| crystal | case | functional | remark | Pt 4f core-level shift relative to the mean binding energy inside the electrode [eV] |
|---|---|---|---|---|
| pair of Pt(111) electrodes separated by amorphous SiO₂ | Pt atom (bonded to 1 O at 2.00 Å and 9 Pt at 2.72 to 2.86 Å; in the electrode's outer plane) in a stack | r²SCAN ΔSCF | atoms' shifts narrowly missed their lab check; one small model of the interface; the stack has a lower, rebuilt form | 0.35 |